Computed values

When the dissociative (e,2e) reaction of gas-phase AlClBr leading to neutral AlBr and the Cl⁺ ion is calculated with B2GP-PLYP-D3(BJ)//ωB97X-D3(BJ) (remark: not checked against measurements), the thermodynamic threshold (T = 0 K) is 15.90 eV.